Computed values

Na4Sr4ZrTiO10 (P4) by r²SCAN → net magnetization 0.00 μB per atom
P63mc AlN(10-10) on Pm-3m CsPbF3(100) by r²SCAN+rVV10 → ideal work of separation 2.08 J m-2, shortest nearest-neighbor distance across the interface 1.75 Å, interfacial dipole shift 0.927 eV
P63/mmc Ti(10-11) on Fd-3m Ge(100) by r²SCAN+rVV10 with HSE06 band edges (remark: this method failed a lab check: a barrier's change between two metals on one substrate) → n-type SBH 0.461 eV, p-type SBH 0.210 eV; vs experimental value: Ti on Ge: Schottky barrier for electrons = 0.56 eV (n-type)
film of hexagonal Ti(10-11) on antifluorite Li₂O(111) by r²SCAN+rVV10 (remark: this method failed a lab check: work of separation) → ideal work of separation 1.05 J m-2
P-4m2 AlInAs2(100) [zincblende (110)] on P21/m TiS3(001) by r²SCAN+rVV10 with HSE06 band edges → valence band offset (AlInAs₂ relative to TiS₃) -0.540 eV, conduction band offset (AlInAs₂ relative to TiS₃) -0.228 eV
cubic CaSe(100) with a tetragonal Nb₅Se₄(110) overlayer by r²SCAN+rVV10 with HSE06 band edges (remark: this method failed a lab check: a barrier's change between two metals on one substrate) → n-type SBH 1.14 eV, p-type SBH 1.71 eV
film of fcc Pb(100) on cubic ZnS(110), fit 2 by r²SCAN+rVV10 (remark: this method failed a lab check: work of separation) → ideal work of separation 0.363 J m-2
Fm-3m CaF2(110) on Pmc21 AlGaN2(100) [wurtzite (11-20)] by r²SCAN+rVV10 with HSE06 band edges → valence band offset (CaF₂ relative to AlGaN₂) -4.33 eV, conduction band offset (CaF₂ relative to AlGaN₂) 0.769 eV
film of hexagonal NbSe₂(0001) on cubic LaTe(100) by r²SCAN+rVV10 → ideal work of separation 1.65 J m-2, shortest nearest-neighbor distance across the interface 2.81 Å, work function of NbSe₂ minus that of LaTe 2.95 eV
HfZr2O3 (P-62c) by r²SCAN → B_0 217 GPa
Mg in Cu at 750 K by r²SCAN → free energy of grain boundary segregation -0.446 eV, E_seg at the most stable site -0.618 eV, solute misfit volume 5.38 Å³
film of cubic ZrRu(100) on tetragonal WSi₂(001), fit 2 by r²SCAN+rVV10 → ideal work of separation 5.62 J m-2, shortest nearest-neighbor distance across the interface 2.64 Å, work function of ZrRu minus that of WSi₂ -0.463 eV